Computed values

crystal; space group; method; result
Fe4Rh3Pd; P4/mmm, No. 123; DFT (r2SCAN); "minimum Fe–Rh interatomic distance 2.59 Å; minimum Fe–Pd interatomic distance 2.61 Å"
Zr2BiP; R3m, No. 160; DFT (r2SCAN); "minimum Zr–P interatomic distance 2.59 Å; minimum Zr–Bi interatomic distance 3.03 Å"
Ag3MgF6; P21/c; DFT (r2SCAN); "minimum Mg–F interatomic distance 1.96 Å; minimum Ag–F interatomic distance 2.11 Å"
AlIrCl6; C2; r2SCAN+rVV10; "minimum Al–Cl interatomic distance 2.33 Å; minimum Ir–Cl interatomic distance 2.35 Å"